DFT results

| formula | space group | system | method | result |
|---|---|---|---|---|
| GeSi7 | P-4m2 | -4.5% uniaxial strain along [001], other dimensions held | WC | strain energy per atom 19.91 meV per atom; tension-positive uniaxial stress -6.857 GPa |
| BrHORb2 | P21/m, monoclinic | -0.5% uniaxial strain along [001] | r2SCAN meta-GGA | strain energy per atom 0.046 meV per atom; tension-positive uniaxial stress -0.113 GPa |
| Mg4SSe2Te | P-4m2, tetragonal | -1.6% uniaxial strain along [110] | PET-OMat-S (machine-learned potential) | strain energy per atom 0.588 meV per atom; tension-positive uniaxial stress -0.429 GPa |
| Ir2RhAl3 | Cmmm | -2% biaxial strain in the (001) plane | MACE-MPA-0 (machine-learned potential) | strain energy per atom 11.09 meV per atom; mean biaxial stress (tension positive) -6.351 GPa |